Computed values

When the Al–Co exchange defect in Co<sub>2</sub>Al<sub>9</sub> [P2<sub>1</sub>/c, monoclinic] (charge: 0) is calculated with r2SCAN, the formation energy of a pair of neighbouring anti-site defects is 2.23 eV. When the Al–Ga exchange defect in ordered FeGa<sub>0.25</sub>Al<sub>0.75</sub> [Pmmm, orthorhombic] (charge: 0) is calculated with r2SCAN, the formation energy of a pair of neighbouring anti-site defects is 0.01 eV. We ran r2SCAN on Ca and Ga on each other's sites in Ca3Ga4O9 [Cmm2] (charge: 0) and found that its formation energy of a pair of neighbouring anti-site defects is 2.20 eV. We ran r2SCAN on the Sc–Y exchange defect in Y<sub>5</sub>ScN<sub>6</sub> [C2/m, monoclinic] (charge: 0) and found that its formation energy of a pair of neighbouring anti-site defects is -0.01 eV. We ran r2SCAN on the O–Se exchange defect in MgSeO<sub>4</sub> [Cmcm, orthorhombic] (charge: 0) (remark: ends as another defect, in which an exchanged atom lies far from the site that it was given) and found that its formation energy of a pair of neighbouring anti-site defects is 6.55 eV. When the Al–Ni exchange defect in Y<sub>3</sub>Ni<sub>6</sub>Al<sub>2</sub> [Im-3m, cubic] (charge: 0) is calculated with r2SCAN, the formation energy of a pair of neighbouring anti-site defects is 1.10 eV. When the Ir–Ru exchange defect in Ru<sub>7</sub>IrO<sub>16</sub> [Immm, orthorhombic] (charge: 0) is calculated with r2SCAN, the formation energy of a pair of neighbouring anti-site defects is -0.01 eV. We ran r2SCAN on the Lu–Ti exchange defect in Lu<sub>2</sub>TiO<sub>5</sub> [Pnma, orthorhombic] (charge: 0) and found that its formation energy of a pair of neighbouring anti-site defects is 2.57 eV. We ran r2SCAN on Bi and Ta on each other's sites in BiTaO4 [P-1] (charge: 0) and found that its formation energy of a pair of neighbouring anti-site defects is 2.26 eV. When Ba and Sn on each other's sites in Ba3SnP3 [P21/c] (charge: 0) is calculated with r2SCAN+rVV10 (remark: ends as another defect, in which an exchanged atom lies far from the site that it was given), the formation energy of a pair of neighbouring anti-site defects is 2.65 eV. When the Lu–Si exchange defect in Lu<sub>2</sub>Si<sub>2</sub>O<sub>7</sub> [P4<sub>3</sub>2<sub>1</sub>2, tetragonal] (charge: 0) is calculated with r2SCAN (remark: ends as another defect, in which an exchanged atom lies far from the site that it was given), the formation energy of a pair of neighbouring anti-site defects is 4.89 eV. We ran r2SCAN+rVV10 on S and Se on each other's sites in WSeS [P-6m2] (charge: 0) and found that its formation energy of a pair of neighbouring anti-site defects is -0.13 eV.